Simulation summary

lutetium monosilicide (Cmcm), Lu substituting for Si and paired with an Si self-interstitial, energetically most favorable configuration among those sampled; PBEsol + dilute-defect thermodynamics with r2SCAN vibrations (remark: not checked against measurements); log10 of the equilibrium concentration per lattice site at 400 °C (stoichiometric crystal) -44.2; log10 of the equilibrium concentration per lattice site at 400 °C (0.2 at.% excess Lu) -30.4; log10 of the equilibrium concentration per lattice site at 400 °C (0.2 at.% excess Si) -51.5